First-principles data

According to r2SCAN+rVV10, P6₃/mmc MoSe₂(0001) deposited on Fm3̄m HgF₂(111) has a work of separation of 0.43 J/m², a shortest distance across of 2.90 Å and an interface dipole of -1.24 eV. According to r2SCAN+rVV10, R-3c TeO3(01-12) on Fdd2 PtF4(010) has a work of separation of 1.09 J/m², a shortest distance across of 1.96 Å and an interface dipole of -1.94 eV.